DFT results

DFT (r2SCAN) run on La on Al's site in a stack of amorphous Al2O3 between W(110) electrodes with 6.2 more O per nm², 9.5 Å from the electrode's outer plane at interface 1, in the amorphous Al2O3, at a site bonded to 5 O, 8.8×10¹³ per cm² (remark: one site in one model) finished: defect charge state with E_F aligned to the electrode Fermi level = 0.00 e, shortest interatomic distance from the La atom to a bonded neighbor, O = 2.22 Å
DFT (r2SCAN) run on interstitial-type H defect in an electrode/dielectric/electrode stack of Ru(0001) and amorphous HfO2, 7.5 Å from the electrode's outer plane at interface 1, in the amorphous HfO2, 10.5×10¹³ per cm² (remark: one site in one model) finished: defect charge state with E_F aligned to the electrode Fermi level = 1 e, electron transfer to the electrode from the defect (QTAIM/Bader), number of electrons = 0.39, Bader partial charge of H = 0.63 e, shortest interatomic distance from the H atom to a bonded neighbor, O = 0.990 Å
hybrid DFT (HSE06) run on O vacancy in an Mo(110)–m-HfO2(010)–Mo(110) sandwich containing 5.6 surplus O atoms per nm², 9.5 Å from the electrode's outer plane at interface 2, in the monoclinic HfO2, at a site bonded to 4 Hf, 9.4×10¹³ per cm² (remark: one site in one model) finished: defect charge state with E_F aligned to the electrode Fermi level = 0.00 e, electron transfer to the electrode from the defect (QTAIM/Bader), number of electrons = 0.00, nearest Hf-Hf distance spanning the vacancy = 3.40 Å
LAK run on F in place of O in the a-HfO2 stack between W(110) electrodes, with an added 6.2 O/nm², 9.5 Å from the electrode's outer plane at interface 1, in the amorphous HfO2, at a site bonded to 4 Hf, 8.8×10¹³ per cm² (remark: one site in one model; the charge is unsure) finished: defect charge state with E_F aligned to the electrode Fermi level = 1 e